DFT results

formula	symmetry	method	E_f [eV per atom]	measured
RbCoS2	C2/c	r2SCAN+rVV10	-0.83	-
matlockite-type LaOCl	-	r²SCAN	-3.52	formation enthalpy -1018.8 kJ/mol (tetragonal, 298 K)
h-BN	-	r2SCAN+D4	-1.40	formation enthalpy -252.5 kJ/mol (hexagonal, 298 K)
La2Ru5B4	Fmmm	r²SCAN	-0.49	-